compound; space group; system; method; out-of-plane strain ε_⊥ for the (0001) orientation [%]
MoSeS; No. 164; +1.2% biaxial strain in the (0001) plane; PBE+D3(BJ); -0.440
Au2AgSn; No. 187; -1% biaxial strain in the (0001) plane; LDA; 1.705
Nb4SSe7; No. 156; -1% biaxial strain in the (0001) plane; PBE+D3(BJ); 0.391
2H-WTe2; -; -3% biaxial strain in the (0001) plane; rev-vdW-DF2; 1.533
HfZrTi2S8; No. 156; +1.5% biaxial strain in the (0001) plane; PBE+D3(BJ); -0.594
WN; P63mc; +3% biaxial strain in the (0001) plane; PBEsol; -2.172
MnCoSn2O6; No. 146; -1.2% biaxial strain in the (0001) plane; PBEsol; 1.320
Co2NiSi6; No. 164; -1.5% biaxial strain in the (0001) plane; PBEsol; 0.887
YSc; No. 187; -2.4% biaxial strain in the (0001) plane; PBEsol; 1.426
CrVS4; No. 187; -0.75% biaxial strain in the (0001) plane; PBE+D3(BJ); 0.320
β-quartz SiO2; -; +3% biaxial strain in the (0001) plane; PBEsol; -3.718
Na2PdC2; P-3m1; +1% biaxial strain in the (0001) plane; PBEsol; -0.086
TiFeO3; No. 161; +1.5% biaxial strain in the (0001) plane; PBEsol; -1.566
In3GaP4; R3m; -0.8% biaxial strain in the (0001) plane; PBEsol; 0.459
TlBiSeTe; No. 160; -3% biaxial strain in the (0001) plane; PBEsol; 3.632
ZrCuPb; No. 194; +1.2% biaxial strain in the (0001) plane; PBE; -1.092